Calculated properties

| Compound | Symmetry | System | Theory | Remark | CBM depth below vacuum [eV] |
|---|---|---|---|---|---|
| scandium oxide chloride (ScOCl) | - | I at the Cl position (ICl) in a sheet, 1/8 substitution | rSCAN | doubtful | 3.9 |
| MgC2 | - | (110) film, about 14 Å thick, with Ge for the outermost C | HSEsol | - | 3.7 |
| Ca2LaSbO6 | P21/c | (001) surface, 8.2 Å film | r2SCAN+D4 | doubtful: the cells may differ in a second way, such as a distortion that only some of them made, so their differences needn't come from the stated change | 1.1 |
| RbK₂H₂F | No. 139 | (110) surface, 8.4-Å-thick slab | r²SCAN | - | 0.4 |
| magnesium manganese chloride Mg₂MnCl₆ | - | neutral Mg on the Cl site (MgCl) (next to 2 Mg and 1 Mn) in a sheet, 27-site supercell | GGA-PBEsol | doubtful | 4.2 |
| cesium gold hydride Cs₂AuH₅ | No. 107 | (100) surface, 15.5-Å-thick slab | WC | - | 1.6 |
| rubidium nickel oxide Rb₃NiO₂ | - | (100)-oriented film, about 9 Å thick, with cesium in place of the outermost rubidium | HSE | - | 1.2 |
| K₂CdGeSe₄ | - | (100)-oriented film, ~8 Å thick, indexed on the ordered crystal's axes | HISS+SOC | - | 3.5 |
| strontium yttrium gold selenide SrYAuSe₃ | - | (010)-oriented film, ~8 Å thick, indexed on the ordered crystal's axes | GGA-PBEsol | - | 3.8 |
| zirconium tin selenide Zr₄SnSe₁₀ | No. 12 | isolated sheet, thickness of 2 layers | rVV10 | - | 5.6 |
| beryllium mercury zinc telluride Be₂HgZnTe₄ | No. 156 | (112̄0) surface, 10.4-Å-thick slab | HSE | - | 3.3 |
| Pt2SSe2Te | P21 | sheet, 4 layers | mTASK | doubtful | 5.1 |
| AlGeO₃ | No. 162 | (101̄0) surface, 12.6-Å-thick slab | r²SCAN | - | 3.1 |
| gold gallium selenide AuGaSe₂ | No. 84 | (101) surface, 8.8-Å-thick slab | r²SCAN | - | 3.8 |
| lead cadmium tin telluride Pb₃CdSnTe₅ | No. 8 | (010) surface, 9.0-Å-thick slab | WC | - | 3.8 |
| bismuth selenide bromide (BiSeBr) | No. 186 | isolated sheet, thickness of 2 layers | r2SCAN+D3(BJ) | doubtful | 5.2 |